Calculated properties

Task: estimate the HSE06 result for sub-stoichiometric tetragonal ZrO2 (P42/nmc) with 6.25% uncompensated vacancies on O sites (supercell of Zr32O60, σij = 0 for all components) (remark: not checked against measurements).
Answer: calculated bandgap (counting any defect levels) 1.6 eV

Task: estimate the LDA result for wurtzite ZnO with Al on 8.33% of the cation sites and compensating vacancies on 4.17% of the cation sites (stress-free, one quasi-random Zn42Al4O48 cell) (remark: the same calculation in HSE06 missed its lab check).
Answer: calculated bandgap (counting any defect levels) 0.8 eV

Q: What does HSE06 on r2SCAN+rVV10 geometries give for bulk tetragonal (P42/nmc) Hf0.5Zr0.5O2 (ordered alloy, clamped to the polar phase's lattice in its (100) plane, pseudocubic indices, fourfold axis in the plane along the polar phase's long axis) (remark: not checked against measurements)?
A: The calculated bandgap is 6.0 eV.

Task: estimate the HSE06 on r2SCAN+rVV10 geometries result for wurtzite AlN:Hf with 12.5% cation-site substitution and 4.17% of cation sites vacant for charge compensation (zero stress, one Al40Hf6N48 SQS supercell, best unconstrained minimum-energy path found for switching 48 f.u.).
Answer: calculated bandgap (at the transition state) 4.0 eV

Task: estimate the DD-PBE0 on r2SCAN+rVV10 geometries result for Dy-doped anatase TiO2 with 2 Dy substituting for Ti and 1 oxygen vacancy per 8 formula units (relaxed to zero stress, lowest-energy configuration sampled, SG P1) (remark: not checked against measurements; the anatase cell is probably only metastable; the anatase cell is partly reconstructed; 4f levels left out).
Answer: calculated bandgap 4.6 eV

Task: estimate the HSE06 on r2SCAN+rVV10 geometries result for antipolar o-Hf0.5Zr0.5O2 (Pbca) with 6.25% Ga cation substitution compensated by 1.56% vacancies on the O sublattice (epitaxial constraint: polar phase (001), biaxial strain -1%, orientation of lowest energy for this phase, 1 SQS, Hf15Zr15Ga2O63) (remark: not checked against measurements).
Answer: calculated bandgap (counting any defect levels) 5.3 eV

Q: What does DD-PBE0 on r2SCAN+rVV10 geometries give for the 16-formula-unit anatase TiO2 cell containing 1 substitutional Ga_Ti and 1 interstitial Li_i (relaxed to zero stress, lowest-energy configuration sampled, SG C2) (remark: not checked against measurements)?
A: The calculated bandgap is 3.5 eV.

Task: estimate the HSE06 on r2SCAN+rVV10 geometries result for the AbbA BaC structure of the antiparallel (AP) bilayer with ZrS2 above GaSe (sites labeled bottom to top, uppercase for anions and lowercase for cations, strained to the same lattice parameter) (remark: not checked against measurements).
Answer: calculated bandgap 1.3 eV

Q: What does LDA give for BaSnO3 perovskite ((001) film at +2% biaxial strain, space group Fmmm) (remark: not checked against measurements; its symmetry isn't settled)?
A: The calculated bandgap is 1.0 eV.

Q: What does HSE06 on r2SCAN+rVV10 geometries give for Si-substituted GaN in the zinc blende structure, 18.8% of cation sites, charge-balanced by empty cation sites (6.25% of cation sites) (stress-free, Ga36Si9N48 SQS supercell, one configuration) (remark: this method missed its lab check)?
A: The calculated bandgap (counting any defect levels) is 2.5 eV.

Q: What does DD-PBE0 on r2SCAN+rVV10 geometries give for perovskite SrTiO3 ((111) film at +1% biaxial strain, space group Cc) (remark: not checked against measurements)?
A: The calculated bandgap is 3.5 eV.

Q: What does DD-PBE0 on r2SCAN+rVV10 geometries give for (Al, Nb) co-doped SrTiO3 perovskite (1 Al and 1 Nb on Ti sites per 4 f.u.) (energetically most favorable arrangement found, stress-free cell (P4/m)) (remark: not checked against measurements)?
A: The calculated bandgap is 3.1 eV.